Calculated properties

CuAgAl2S2Te2 (space group P1, No. 1), P1 order with 58% unlike pairs / Hartree-Fock (remark: doubtful: it includes the strain energy of another functional's geometry) / energy per atom referenced to the P1-ordered phase with 67% unlike pairs 7.344 meV atom⁻¹
AgCuGa2Te3Se (space group Pc, No. 7) / LDA (remark: doubtful: it includes the strain energy of another functional's geometry) / energy per atom referenced to the P1-ordered phase with 67% unlike pairs 29.44 meV atom⁻¹
Ag2CdGeTe3S (space group Cm), Cm order with 67% unlike pairs / r²SCAN / energy per atom referenced to the P1-ordered phase with 67% unlike pairs 6.170 meV atom⁻¹
MgIn2SeSTe2 (space group P1, No. 1), P1 order with 50% unlike pairs / r²SCAN / energy per atom referenced to the P1-ordered phase with 67% unlike pairs 15.66 meV atom⁻¹
ordered ZnTe0.4S0.2Se0.4 (space group P1, No. 1), P1 order with 61% unlike pairs / HSE06 / energy per atom referenced to the P1-ordered phase with 67% unlike pairs 0.073 meV atom⁻¹
CuAgAl2S3Te (space group P1), P1 order with 50% unlike pairs / LDA (remark: doubtful: it includes the strain energy of another functional's geometry) / energy per atom referenced to the P1-ordered phase with 67% unlike pairs 56.33 meV atom⁻¹